Formula & Case & Theory & Remark & Direct non-radiative multiphonon capture cross-section for holes at 300 K, defect initially in charge state +1 [cm²] & Direct non-radiative multiphonon capture cross-section for holes at 150 K, defect initially in charge state +1 [cm²] & Direct non-radiative multiphonon capture cross-section for holes at 450 K, defect initially in charge state +1 [cm²] & Nonradiative hole capture coefficient at 300 K, direct multiphonon emission, for a centre initially in charge state +1 [cm³/s] & Activation energy of the hole capture cross section near 300 K for charge state +1 [eV] \\
\hline
monoclinic hafnium dioxide & cobalt on the hafnium site, total magnetization (μB): 3 for q = +2, 2 for q = +1, metastable minimum for q = +2 & HSE06 + one-dimensional multiphonon theory & the same atoms are lower as another defect; the spin is unsure; the host also self-traps holes; from an extrapolated curve; such values missed their lab check badly, and real capture can be far faster & 2.7e-19 & 8.7e-22 & 3.5e-18 & 1.8e-12 & 0.18 \\